{"compound": "Pt3Ni4", "space_group": "R3", "method": "r²SCAN", "Ni 3d partial density of states at the Fermi level per eV per Ni atom": 1.37, "Pt 5d partial density of states at the Fermi level per eV per Pt atom": 0.62}